Computed values

When the (010) surface of Zr2ZnSi (space group Amm2) (5.7 Å film) is calculated with DFT (PBEsol), the work function is 3.88 eV.
When the (110) face of MgNbPt2 (space group P4/mmm) (slab thickness = 6.1 Å) is calculated with MS-PBEl, the work function is 4.33 eV.
We ran hybrid DFT (HSE06) on the (100) face of ScZr2In3 (space group Cmmm) (slab thickness = 8.8 Å) and found that its work function is 3.89 eV.
We ran DFT-LDA on the (10-10) surface of Ru3Ir (space group P63/mmc) (9.3 Å film) and found that its work function is 5.40 eV.
When the (001) surface of Au3Cu2 (space group C2/m) (13.4 Å film) is calculated with HSE03+SOC, the work function is 4.80 eV.
We ran DFT (r2SCAN) on a (100)-oriented film of Ta3Mo (approximately 9 Å thick, {110} in cubic notation, with chromium replacing the outermost molybdenum) and found that its work function is 4.71 eV.
We ran DFT-LDA on a (100) film of BaPt4Si4 (about 13 Å thick (on the ordered crystal's own axes)) and found that its work function is 4.17 eV.
We ran r2SCAN+SOC on the (110) face of MgSc3Au2 (space group P4/mmm) (slab thickness = 9.7 Å) and found that its work function is 3.83 eV.
When a (010)-oriented film of CaPtGa2 (~10 Å thick) is calculated with DFT (r2SCAN), the work function is 2.78 eV.
We ran DFT (r2SCAN) on the (110) surface of Sc4Pd5Ag (space group P4/mmm) (9.3 Å film) and found that its work function is 3.84 eV.
We ran HISS on a (10-10) film of TaCrAlC (about 8 Å thick (on the ordered crystal's own axes)) (remark: doubtful) and found that its work function is 4.32 eV.
We ran hybrid DFT (HSE06) on the (001) face of Pd2Ag5 (space group C2/c) (slab thickness = 11.0 Å) and found that its work function is 4.22 eV.